Calculated properties

Sm₂CdGe₂ (space group P4/mbm) by r²SCAN → ΔHf -0.83 eV atom⁻¹
NbFeRuIr (space group Pmmm) by r²SCAN → electric field gradient Vzz at Ir 15.8 ×10²¹ V/m², η of the EFG at Ir 0.33
ordered Cd₀.₂Zn₀.₈O (space group I-4m2), native Zn interstitial (Znᵢ), at the defect's most favorable μ limit by r²SCAN with HSE06 band edges (remark: further charges may be stable) → formation energy with the Fermi level at midgap 0.23 eV
rhombohedral NaYS₂(10-14) on top of tetragonal Cu₂ZnSnSe₄(001) by r²SCAN+rVV10 → interface separation energy 0.74 J/m^2, shortest nearest-neighbor distance across the interface 2.19 Å, dipole potential step across the interface -0.95 eV